Relaxed structures from a DFT study of O3 adsorbed on bare monoclinic ZrO2(001)

They can include metastable forms and reference structures, such as a clean host or a free molecule. Learned potentials proposed many of the starting structures, and made any amorphous part.

A slab (67 O and 32 Zr atoms), relaxed in r2SCAN+rVV10 with the first 24 atoms held:
99
Lattice="10.2553 0 0 0 10.4642 0 0 0 27" pbc="T T F"
O 4.068 3.734 5
O 9.196 3.734 5
O 4.068 8.966 5
O 9.196 8.966 5
O 1.314 1.067 5.239
O 6.441 1.067 5.239
O 1.314 6.299 5.239
O 6.441 6.299 5.239
Zr 2.827 5.001 5.897
Zr 7.954 5.001 5.897
Zr 2.827 10.233 5.897
Zr 7.954 10.233 5.897
Zr 0.121 2.426 6.085
Zr 5.249 2.426 6.085
Zr 0.121 7.658 6.085
Zr 5.249 7.658 6.085
O 1.55 3.726 6.686
O 6.678 3.726 6.686
O 1.55 8.959 6.686
O 6.678 8.959 6.686
O 3.697 1.302 6.989
O 8.825 1.302 6.989
O 3.697 6.534 6.989
O 8.825 6.534 6.989
O 3.959 3.987 7.611
O 9.084 3.993 7.592
O 3.953 9.227 7.614
O 9.082 9.217 7.608
O 0.931 1.581 7.968
O 6.057 1.578 7.971
O 0.928 6.82 7.971
O 6.058 6.811 7.981
Zr 2.499 2.829 8.501
Zr 7.629 2.83 8.489
Zr 2.493 8.067 8.503
Zr 7.62 8.073 8.507
Zr 4.801 0.243 8.817
Zr 9.952 0.222 8.811
Zr 4.816 5.455 8.822
Zr 9.931 5.469 8.803
O 1.255 4.209 9.308
O 6.351 9.418 9.344
O 6.349 4.151 9.356
O 1.237 9.4 9.351
O 3.262 1.318 9.728
O 8.402 1.316 9.728
O 3.272 6.556 9.74
O 8.387 6.554 9.74
O 3.639 3.896 10.246
O 8.761 3.892 10.176
O 3.615 9.123 10.246
O 8.732 9.114 10.233
O 0.534 1.032 10.628
O 5.652 1.059 10.669
O 0.513 6.275 10.655
O 5.64 6.255 10.677
Zr 2.08 4.991 11.135
Zr 7.224 4.965 11.163
Zr 2.089 10.245 11.174
Zr 7.203 10.22 11.152
Zr 9.538 2.411 11.438
Zr 4.45 2.441 11.528
Zr 4.395 7.631 11.477
Zr 9.493 7.604 11.505
O 0.897 3.586 11.921
O 5.927 8.893 12.006
O 0.742 8.967 12.04
O 6.003 3.676 12.114
O 2.967 1.275 12.362
O 8.016 1.292 12.358
O 8.015 6.433 12.391
O 2.858 6.525 12.377
O 8.463 3.873 12.831
O 8.292 9.148 12.919
O 3.2 3.97 12.965
O 3.153 9.195 12.965
O 0.197 1.517 13.268
O 0.138 6.786 13.323
O 5.341 1.585 13.395
O 5.259 6.759 13.364
Zr 7.047 2.619 13.853
Zr 1.649 2.808 13.854
Zr 1.575 8.077 13.87
Zr 6.717 8.076 13.914
Zr 9.295 0.103 14.021
Zr 4.043 0.264 14.089
Zr 9.095 5.443 14.131
Zr 3.838 5.601 14.063
O 0.536 4.24 14.631
O 0.464 9.4 14.827
O 5.506 9.415 14.753
O 5.184 4.095 14.913
O 7.97 1.204 14.953
O 2.767 1.487 14.978
O 2.695 6.833 15.029
O 7.971 6.91 14.962
O 7.827 4.049 15.264
O 5.858 4.935 15.923
O 6.903 4.203 16.379

A slab (67 O and 32 Zr atoms), relaxed in r2SCAN+rVV10 with the first 24 atoms held:
99
Lattice="10.2553 0 0 0 10.4642 0 0 0 27" pbc="T T F"
O 4.068 3.734 5
O 9.196 3.734 5
O 4.068 8.966 5
O 9.196 8.966 5
O 1.314 1.067 5.239
O 6.441 1.067 5.239
O 1.314 6.299 5.239
O 6.441 6.299 5.239
Zr 2.827 5.001 5.897
Zr 7.954 5.001 5.897
Zr 2.827 10.233 5.897
Zr 7.954 10.233 5.897
Zr 0.121 2.426 6.085
Zr 5.249 2.426 6.085
Zr 0.121 7.658 6.085
Zr 5.249 7.658 6.085
O 1.55 3.726 6.686
O 6.678 3.726 6.686
O 1.55 8.959 6.686
O 6.678 8.959 6.686
O 3.697 1.302 6.989
O 8.825 1.302 6.989
O 3.697 6.534 6.989
O 8.825 6.534 6.989
O 3.959 3.987 7.611
O 9.084 3.993 7.592
O 3.953 9.227 7.613
O 9.082 9.217 7.608
O 0.931 1.581 7.967
O 6.057 1.578 7.971
O 0.928 6.82 7.97
O 6.058 6.811 7.981
Zr 2.499 2.83 8.501
Zr 7.629 2.83 8.489
Zr 2.493 8.068 8.502
Zr 7.62 8.073 8.507
Zr 4.801 0.243 8.817
Zr 9.951 0.222 8.81
Zr 4.816 5.456 8.821
Zr 9.931 5.47 8.803
O 1.254 4.209 9.308
O 6.351 9.418 9.343
O 6.348 4.152 9.355
O 1.236 9.4 9.35
O 3.261 1.318 9.727
O 8.402 1.316 9.728
O 3.272 6.556 9.739
O 8.387 6.555 9.74
O 3.639 3.896 10.245
O 8.76 3.893 10.176
O 3.614 9.123 10.245
O 8.731 9.114 10.232
O 0.534 1.032 10.628
O 5.652 1.059 10.669
O 0.513 6.275 10.655
O 5.64 6.256 10.677
Zr 2.08 4.991 11.134
Zr 7.224 4.965 11.163
Zr 2.089 10.245 11.173
Zr 7.203 10.22 11.151
Zr 9.538 2.411 11.438
Zr 4.449 2.441 11.527
Zr 4.394 7.632 11.476
Zr 9.492 7.604 11.505
O 0.897 3.585 11.92
O 5.927 8.893 12.005
O 0.741 8.968 12.04
O 6.003 3.676 12.113
O 2.966 1.275 12.362
O 8.015 1.292 12.357
O 8.015 6.434 12.391
O 2.858 6.525 12.376
O 8.463 3.873 12.831
O 8.292 9.148 12.919
O 3.2 3.97 12.964
O 3.152 9.196 12.964
O 0.196 1.517 13.268
O 0.137 6.787 13.323
O 5.34 1.585 13.394
O 5.258 6.76 13.363
Zr 7.047 2.619 13.853
Zr 1.649 2.807 13.853
Zr 1.575 8.078 13.87
Zr 6.717 8.076 13.913
Zr 9.294 0.103 14.02
Zr 4.043 0.263 14.088
Zr 9.095 5.442 14.13
Zr 3.837 5.602 14.062
O 0.537 4.239 14.63
O 0.463 9.4 14.827
O 5.506 9.415 14.752
O 5.187 4.098 14.911
O 7.968 1.203 14.953
O 2.767 1.487 14.978
O 2.695 6.834 15.028
O 7.97 6.909 14.961
O 7.832 4.046 15.267
O 5.863 4.934 15.924
O 6.905 4.198 16.379

A slab (67 O and 32 Zr atoms), relaxed in r2SCAN+rVV10 with the first 24 atoms held:
99
Lattice="10.2553 0 0 0 10.4642 0 0 0 27" pbc="T T F"
O 4.068 3.734 5
O 9.196 3.734 5
O 4.068 8.966 5
O 9.196 8.966 5
O 1.314 1.067 5.239
O 6.441 1.067 5.239
O 1.314 6.299 5.239
O 6.441 6.299 5.239
Zr 2.827 5.001 5.897
Zr 7.954 5.001 5.897
Zr 2.827 10.233 5.897
Zr 7.954 10.233 5.897
Zr 0.121 2.426 6.085
Zr 5.249 2.426 6.085
Zr 0.121 7.658 6.085
Zr 5.249 7.658 6.085
O 1.55 3.726 6.686
O 6.678 3.726 6.686
O 1.55 8.959 6.686
O 6.678 8.959 6.686
O 3.697 1.302 6.989
O 8.825 1.302 6.989
O 3.697 6.534 6.989
O 8.825 6.534 6.989
O 3.954 3.985 7.609
O 9.08 3.993 7.613
O 3.955 9.225 7.596
O 9.086 9.22 7.61
O 0.929 1.578 7.981
O 6.056 1.587 7.971
O 0.933 6.809 7.964
O 6.059 6.813 7.967
Zr 2.491 2.841 8.508
Zr 7.62 2.836 8.503
Zr 2.498 8.064 8.491
Zr 7.627 8.063 8.501
Zr 4.805 0.237 8.805
Zr 9.94 0.225 8.821
Zr 4.823 5.455 8.81
Zr 9.934 5.475 8.811
O 1.224 4.186 9.344
O 6.367 4.173 9.346
O 6.379 9.438 9.312
O 1.216 9.384 9.358
O 3.26 1.322 9.741
O 8.398 1.325 9.742
O 3.274 6.55 9.728
O 8.394 6.55 9.725
O 3.605 3.884 10.237
O 8.744 3.893 10.247
O 3.625 9.125 10.186
O 8.764 9.128 10.241
O 0.536 6.303 10.646
O 5.66 6.264 10.629
O 0.514 1.032 10.675
O 5.641 1.041 10.656
Zr 7.208 10.219 11.14
Zr 2.079 4.996 11.157
Zr 7.216 5.015 11.171
Zr 2.092 10.206 11.162
Zr 4.402 7.638 11.443
Zr 4.369 2.37 11.505
Zr 9.524 2.404 11.478
Zr 9.581 7.664 11.513
O 6.01 8.823 11.926
O 0.8 3.664 12.005
O 5.889 3.715 12.027
O 0.855 8.93 12.119
O 2.89 1.202 12.39
O 8.002 1.288 12.384
O 2.892 6.523 12.363
O 8.097 6.511 12.356
O 3.168 3.932 12.922
O 3.32 9.101 12.853
O 8.285 3.964 12.972
O 8.309 9.215 12.951
O 5.272 1.552 13.324
O 5.334 6.74 13.267
O 0.251 6.769 13.338
O 0.141 1.523 13.374
Zr 6.781 8.035 13.848
Zr 1.606 2.846 13.908
Zr 6.691 2.858 13.873
Zr 1.871 7.918 13.876
Zr 4.131 5.376 14.031
Zr 3.974 0.2 14.137
Zr 8.971 0.369 14.062
Zr 9.194 5.493 14.078
O 5.653 9.454 14.639
O 0.401 4.188 14.757
O 5.572 4.186 14.808
O 0.102 9.217 14.764
O 2.872 1.704 14.95
O 7.826 1.59 15.025
O 2.84 6.524 14.964
O 7.933 6.739 14.968
O 2.639 9.392 15.357
O 0.548 9.25 16.156
O 1.643 10.071 16.174

A slab (67 O and 32 Zr atoms), relaxed in r2SCAN+rVV10 with the first 24 atoms held:
99
Lattice="10.2553 0 0 0 10.4642 0 0 0 27" pbc="T T F"
O 4.068 3.734 5
O 9.196 3.734 5
O 4.068 8.966 5
O 9.196 8.966 5
O 1.314 1.067 5.239
O 6.441 1.067 5.239
O 1.314 6.299 5.239
O 6.441 6.299 5.239
Zr 2.827 5.001 5.897
Zr 7.954 5.001 5.897
Zr 2.827 10.233 5.897
Zr 7.954 10.233 5.897
Zr 0.121 2.426 6.085
Zr 5.249 2.426 6.085
Zr 0.121 7.658 6.085
Zr 5.249 7.658 6.085
O 1.55 3.726 6.686
O 6.678 3.726 6.686
O 1.55 8.959 6.686
O 6.678 8.959 6.686
O 3.697 1.302 6.989
O 8.825 1.302 6.989
O 3.697 6.534 6.989
O 8.825 6.534 6.989
O 3.955 3.993 7.596
O 9.086 3.988 7.61
O 3.954 9.217 7.609
O 9.08 9.225 7.613
O 0.933 1.577 7.964
O 6.059 1.581 7.967
O 0.93 6.81 7.981
O 6.056 6.82 7.971
Zr 2.497 2.832 8.492
Zr 7.626 2.831 8.501
Zr 2.49 8.074 8.509
Zr 7.62 8.069 8.503
Zr 4.823 0.224 8.81
Zr 9.933 0.243 8.811
Zr 4.804 5.47 8.805
Zr 9.94 5.458 8.821
O 6.379 4.206 9.312
O 1.224 9.419 9.344
O 6.367 9.406 9.347
O 1.215 4.153 9.359
O 3.274 1.318 9.728
O 8.394 1.319 9.725
O 3.26 6.555 9.741
O 8.398 6.559 9.742
O 3.625 3.894 10.186
O 8.764 3.897 10.242
O 3.604 9.117 10.237
O 8.743 9.127 10.248
O 5.66 1.034 10.628
O 0.536 1.072 10.645
O 0.514 6.266 10.674
O 5.642 6.275 10.655
Zr 7.208 4.988 11.14
Zr 2.092 4.975 11.163
Zr 2.079 10.23 11.157
Zr 7.216 10.248 11.171
Zr 4.403 2.408 11.442
Zr 9.581 2.434 11.513
Zr 4.369 7.603 11.505
Zr 9.525 7.638 11.478
O 6.01 3.592 11.926
O 0.801 8.898 12.006
O 5.889 8.949 12.028
O 0.854 3.7 12.12
O 2.892 1.294 12.363
O 8.097 1.281 12.356
O 2.889 6.436 12.39
O 8.002 6.522 12.384
O 3.32 3.87 12.852
O 3.169 9.165 12.922
O 8.309 3.985 12.95
O 8.285 9.198 12.972
O 0.251 1.538 13.338
O 5.335 1.508 13.265
O 5.273 6.784 13.323
O 0.142 6.757 13.373
Zr 6.782 2.804 13.847
Zr 1.872 2.686 13.876
Zr 1.606 8.079 13.908
Zr 6.693 8.089 13.872
Zr 4.133 0.144 14.031
Zr 9.194 0.262 14.078
Zr 3.975 5.433 14.137
Zr 8.973 5.602 14.061
O 5.652 4.222 14.639
O 0.1 3.986 14.764
O 0.401 9.421 14.757
O 5.574 9.418 14.808
O 2.874 6.938 14.949
O 2.842 1.292 14.963
O 7.933 1.508 14.968
O 7.827 6.822 15.025
O 2.64 4.159 15.358
O 0.546 4.026 16.156
O 1.642 4.845 16.169

A slab (67 O and 32 Zr atoms), relaxed in r2SCAN+rVV10 with the first 24 atoms held:
99
Lattice="10.2553 0 0 0 10.4642 0 0 0 27" pbc="T T F"
O 4.068 3.734 5
O 9.196 3.734 5
O 4.068 8.966 5
O 9.196 8.966 5
O 1.314 1.067 5.239
O 6.441 1.067 5.239
O 1.314 6.299 5.239
O 6.441 6.299 5.239
Zr 2.827 5.001 5.897
Zr 7.954 5.001 5.897
Zr 2.827 10.233 5.897
Zr 7.954 10.233 5.897
Zr 0.121 2.426 6.085
Zr 5.249 2.426 6.085
Zr 0.121 7.658 6.085
Zr 5.249 7.658 6.085
O 1.55 3.726 6.686
O 6.678 3.726 6.686
O 1.55 8.959 6.686
O 6.678 8.959 6.686
O 3.697 1.302 6.989
O 8.825 1.302 6.989
O 3.697 6.534 6.989
O 8.825 6.534 6.989
O 3.957 3.994 7.589
O 9.082 3.985 7.621
O 3.956 9.214 7.602
O 9.078 9.228 7.616
O 0.932 1.573 7.966
O 6.066 1.575 7.953
O 0.932 6.802 7.982
O 6.058 6.817 7.97
Zr 2.504 2.825 8.485
Zr 7.621 2.829 8.51
Zr 2.491 8.07 8.5
Zr 7.62 8.068 8.509
Zr 4.83 0.22 8.798
Zr 9.925 0.248 8.813
Zr 4.805 5.469 8.806
Zr 9.945 5.45 8.828
O 6.378 4.204 9.323
O 1.214 9.415 9.341
O 1.204 4.123 9.38
O 6.358 9.389 9.364
O 3.295 1.318 9.704
O 8.389 1.311 9.721
O 8.398 6.549 9.746
O 3.256 6.555 9.736
O 3.633 3.897 10.161
O 3.592 9.112 10.22
O 8.769 3.898 10.267
O 8.735 9.117 10.251
O 5.7 1.062 10.59
O 0.539 1.083 10.667
O 0.509 6.249 10.68
O 5.638 6.289 10.658
Zr 7.22 5.015 11.149
Zr 2.061 10.202 11.14
Zr 2.091 4.954 11.167
Zr 7.228 10.261 11.172
Zr 4.458 2.427 11.405
Zr 4.341 7.605 11.498
Zr 9.512 7.615 11.493
Zr 9.605 2.464 11.551
O 6.043 3.616 11.941
O 0.774 8.9 12.011
O 5.801 9.039 12.06
O 0.875 3.716 12.205
O 2.953 1.255 12.304
O 8.122 1.302 12.355
O 2.873 6.421 12.377
O 7.934 6.566 12.393
O 3.373 3.86 12.791
O 3.14 9.109 12.909
O 8.334 4.007 13.01
O 8.254 9.229 12.95
O 5.378 1.522 13.232
O 5.22 6.787 13.33
O 0.25 1.578 13.4
O 0.099 6.764 13.366
Zr 2.035 2.525 13.798
Zr 6.681 8.101 13.841
Zr 4.246 0.051 13.94
Zr 6.786 2.832 13.877
Zr 1.555 8.064 13.919
Zr 9.177 0.272 14.086
Zr 3.949 5.431 14.114
Zr 8.888 5.651 14.164
O 5.585 4.224 14.658
O 0.357 9.412 14.759
O 2.961 1.148 14.917
O 5.609 9.402 14.853
O 7.901 1.497 14.971
O 2.768 6.831 14.957
O 7.764 6.944 15.047
O 2.521 3.979 15.313
O 1.254 3.599 15.62
O 10.235 5.006 15.814
O 9.052 4.431 15.937

A slab (67 O and 32 Zr atoms), relaxed in r2SCAN+rVV10 with the first 24 atoms held:
99
Lattice="10.2553 0 0 0 10.4642 0 0 0 27" pbc="T T F"
O 4.068 3.734 5
O 9.196 3.734 5
O 4.068 8.966 5
O 9.196 8.966 5
O 1.314 1.067 5.239
O 6.441 1.067 5.239
O 1.314 6.299 5.239
O 6.441 6.299 5.239
Zr 2.827 5.001 5.897
Zr 7.954 5.001 5.897
Zr 2.827 10.233 5.897
Zr 7.954 10.233 5.897
Zr 0.121 2.426 6.085
Zr 5.249 2.426 6.085
Zr 0.121 7.658 6.085
Zr 5.249 7.658 6.085
O 1.55 3.726 6.686
O 6.678 3.726 6.686
O 1.55 8.959 6.686
O 6.678 8.959 6.686
O 3.697 1.302 6.989
O 8.825 1.302 6.989
O 3.697 6.534 6.989
O 8.825 6.534 6.989
O 3.957 3.995 7.591
O 9.082 3.984 7.62
O 3.957 9.215 7.6
O 9.076 9.228 7.617
O 6.068 1.572 7.947
O 0.932 1.573 7.967
O 0.932 6.8 7.983
O 6.06 6.817 7.968
Zr 2.505 2.826 8.486
Zr 7.621 2.827 8.51
Zr 2.491 8.071 8.497
Zr 7.619 8.068 8.512
Zr 4.83 0.222 8.796
Zr 9.924 0.248 8.814
Zr 9.947 5.447 8.829
Zr 4.807 5.471 8.807
O 6.379 4.205 9.324
O 1.208 9.41 9.344
O 1.203 4.119 9.385
O 6.352 9.385 9.372
O 3.3 1.324 9.699
O 8.384 1.302 9.717
O 8.4 6.545 9.747
O 3.26 6.562 9.731
O 3.634 3.903 10.167
O 3.587 9.12 10.214
O 8.772 3.892 10.263
O 8.732 9.113 10.254
O 5.712 1.079 10.578
O 0.536 1.078 10.673
O 0.506 6.24 10.687
O 5.644 6.3 10.653
Zr 7.228 5.019 11.148
Zr 2.049 10.191 11.143
Zr 2.088 4.947 11.175
Zr 7.235 10.275 11.168
Zr 4.469 2.431 11.401
Zr 4.338 7.613 11.486
Zr 9.508 7.607 11.498
Zr 9.618 2.478 11.56
O 6.04 3.631 11.939
O 0.77 8.886 12.02
O 5.77 9.094 12.077
O 0.893 3.701 12.217
O 2.971 1.236 12.291
O 8.134 1.313 12.357
O 2.886 6.416 12.364
O 7.912 6.59 12.395
O 3.375 3.855 12.811
O 3.132 9.081 12.906
O 8.255 9.24 12.943
O 8.341 4.02 12.989
O 5.389 1.535 13.227
O 5.226 6.806 13.312
O 0.272 1.568 13.413
O 0.08 6.745 13.378
Zr 2.081 2.47 13.811
Zr 6.683 8.124 13.831
Zr 4.283 0.017 13.898
Zr 6.815 2.828 13.868
Zr 1.552 8.029 13.924
Zr 9.195 0.266 14.089
Zr 3.999 5.43 14.092
Zr 8.826 5.679 14.195
O 5.636 4.241 14.649
O 0.361 9.388 14.759
O 2.994 1.08 14.904
O 2.767 6.765 14.948
O 5.62 9.406 14.868
O 7.918 1.489 14.969
O 7.7 6.969 15.072
O 2.668 3.857 15.381
O 1.449 3.451 15.703
O 8.945 4.348 15.889
O 9.964 5.192 15.951

A slab (64 O and 32 Zr atoms), relaxed in r2SCAN+rVV10 with the first 24 atoms held:
96
Lattice="10.2553 0 0 0 10.4642 0 0 0 27" pbc="T T F"
O 4.068 3.734 5
O 9.196 3.734 5
O 4.068 8.966 5
O 9.196 8.966 5
O 1.314 1.067 5.239
O 6.441 1.067 5.239
O 1.314 6.299 5.239
O 6.441 6.299 5.239
Zr 2.827 5.001 5.897
Zr 7.954 5.001 5.897
Zr 2.827 10.233 5.897
Zr 7.954 10.233 5.897
Zr 0.121 2.426 6.085
Zr 5.249 2.426 6.085
Zr 0.121 7.658 6.085
Zr 5.249 7.658 6.085
O 1.55 3.726 6.686
O 6.678 3.726 6.686
O 1.55 8.959 6.686
O 6.678 8.959 6.686
O 3.697 1.302 6.989
O 8.825 1.302 6.989
O 3.697 6.534 6.989
O 8.825 6.534 6.989
O 3.945 3.994 7.619
O 9.077 3.979 7.585
O 3.956 9.225 7.618
O 9.064 9.213 7.634
O 6.089 1.543 7.921
O 6.083 6.784 7.925
O 0.955 1.545 7.955
O 0.947 6.787 7.968
Zr 2.503 2.825 8.525
Zr 7.621 2.812 8.485
Zr 2.495 8.063 8.498
Zr 7.589 8.072 8.534
Zr 4.821 0.25 8.807
Zr 9.967 0.218 8.805
Zr 9.942 5.44 8.797
Zr 4.802 5.491 8.799
O 1.159 4.092 9.414
O 6.285 4.104 9.381
O 1.183 9.327 9.418
O 6.333 9.401 9.419
O 8.444 1.302 9.714
O 3.353 1.355 9.697
O 8.409 6.535 9.723
O 3.301 6.589 9.689
O 8.734 3.872 10.141
O 3.551 3.907 10.25
O 8.715 9.094 10.281
O 3.579 9.158 10.251
O 5.736 6.453 10.535
O 0.591 1.048 10.62
O 5.816 1.207 10.566
O 0.507 6.228 10.666
Zr 7.189 5.016 11.093
Zr 2.009 4.916 11.231
Zr 2.007 10.13 11.219
Zr 7.243 10.298 11.203
Zr 9.557 2.441 11.422
Zr 4.606 2.52 11.472
Zr 9.509 7.585 11.499
Zr 4.397 7.652 11.457
O 5.621 4.172 12.064
O 0.831 3.576 12.22
O 2.904 6.465 12.236
O 0.724 8.864 12.151
O 5.794 9.199 12.171
O 3.113 1.193 12.267
O 8.221 1.262 12.375
O 7.99 6.486 12.365
O 8.205 3.874 12.648
O 8.352 9.045 12.926
O 3.265 3.772 12.998
O 3.201 9.026 12.969
O 5.603 1.571 13.247
O 5.366 6.802 13.216
O 0.488 1.184 13.259
O 0.237 6.424 13.425
Zr 2.088 2.249 13.678
Zr 4.466 0.022 13.852
Zr 4.562 5.09 13.918
Zr 1.881 7.567 13.913
Zr 6.772 8.056 13.895
Zr 8.845 5.415 14.073
Zr 9.636 10.193 14.052
Zr 7.433 2.538 14.166
O 5.949 3.976 14.739
O 3.08 6.251 14.838
O 3.142 1.161 14.89
O 0.701 8.945 14.869
O 5.654 9.337 14.904
O 8.315 0.862 14.983
O 7.811 6.804 15.017
O 8.817 3.727 15.072
